First-principles data

DFT-r2SCAN predicts that Bi on Ge's site in α-quartz GeO2 (P3121) has a nearest-neighbour Bi–O distance, charge state 0 of 2.11 angstrom, a Bi dopant offset from the lattice site at q = 0 of 0.18 angstrom, a nearest-neighbour Bi–O distance, charge state -1 of 2.11 angstrom and a Bi dopant offset from the lattice site at q = -1 of 0.69 angstrom.